| Crystal | Space group | System | Functional | Net spin moment of the cell [μB] | Largest spin moment on one atom [μB] |
|---|---|---|---|---|---|
| CoRe2O8 | P-3 | neutral O vacancy (1-fold site), 33-atom cell | DFT-HSE06 | 9 | 2.728 |